First-principles data

We ran r²SCAN+D3(BJ)-ATM on the tetragonal double perovskite Ba₂YTaO₆(100) surface (d_slab = 11.8 Å) and found that its valence band maximum below the vacuum level is 5.79 eV.
When silicon incorporated on the carbon sublattice (SiC) in Sc₂RuAgC [P4/mmm, tetragonal] (site fraction 1/6) is calculated with PBEsol, the ΔE_sub is 2.91 eV.
When Sc₄ZrAg [P4/mmm, tetragonal] is calculated with PET-OMat-S (machine-learned potential) (remark: without LO-TO splitting), the highest phonon wavenumber at q = 0 (without LO–TO splitting) is 185 1/cm.
We ran r2SCAN on the (10-11) surface of hcp Ru [P63/mmc] (8.2 Å film) and found that its surface energy σ is 3.19 J/m^2.
We ran HISS on Ca₂Cu₄GaSi₃ [P-4m2, tetragonal] and found that its N(E) within ~0.4 eV of E_F is 0.327 states/eV per atom.
When ordered Ta₀.₅Nb₀.₅WMo₂ [P2/m, monoclinic] is calculated with r2SCAN (remark: doubtful), the ΔH_mix relative to TaNb₃Mo₄ (P2/m) and TaW₃Mo₄ (P2/m) is -18.37 meV per atom.
When the (11-20) surface of SrY2S3 [P-3m1] (4.0 Å film) is calculated with HSE06, the work function is 2.23 eV.
We ran HSE06 on Rb substituting for K (3-fold site) in K7NbAs4 [Pmn21] (1 in 14) and found that its lattice constant a is 10.30 Å, its b-axis length is 9.168 Å, its c lattice constant is 8.429 Å, its average distance from the dopant site to its 3 nearest neighbors is 3.446 Å and its ΔV_atom/V_atom is 0.488 %.
When the MgAg₂SiSSe₃(010) surface [Cm, monoclinic] (d_slab = 4.1 Å) is calculated with r2SCAN, the surface energy σ is 0.41 J/m^2.
We ran PET-MAD-S 1.6 (machine-learned potential) on Cl substituting for F (next to 1 Zn) in Fr2ZnF4 [I4/mmm] (1 in 20) and found that its ΔE_sub is 2.03 eV.
When PtAgBi2 [P-3m1] is calculated with HSE06, the N(E) within ~0.2 eV of E_F is 0.299 states/eV per atom and the average Fermi velocity is 8.972 10⁵ m/s.
We ran r²SCAN0 on PbSe2 [Pnnm] and found that its calculated largest spacing between adjacent energy levels near the Fermi level is 1.449 eV and its calculated energy gap between occupied and unoccupied states is 1.449 eV.
We ran optB88-vdW on the LiZrRhSn(110) surface [F-43m, cubic] (d_slab = 4.5 Å) and found that its EA is 3.11 eV.
We ran PBEsol on LaRh₂CoGa₄ [R-3m, rhombohedral] and found that its N(E) within ~0.4 eV of E_F is 0.481 states/eV per atom.
We ran SCAN+rVV10 on Mn5Al8 [R3m] (remark: doubtful) and found that its N(E) within ~0.4 eV of E_F is 0.531 states/eV per atom, its spin polarization ratio near the Fermi energy is -24.53 % and its largest local magnetic moment (spin contribution) is 2.690 Bohr magnetons.
When CaZnO2 [P3121] is calculated with PBEsol (remark: without LO-TO splitting), the highest phonon wavenumber at q = 0 (without LO–TO splitting) is 609 1/cm.